Calculated properties

BiAlO3 in P4mm, on the lattice of BiRuO3
functional: r2SCAN+rVV10
computed min. direct gap: 2.006 eV